Compound	Case	Functional	Polar angle θ of the displacement relative to c (defect Al) [degrees]
zinc monoxide (ZnO)	lithium–aluminum complex (Li_Zn–Al_Zn), charge 0, Cs symmetry, local vibrational mode: the 9th highest of 10, in a phonon gap	DFT (r2SCAN)	88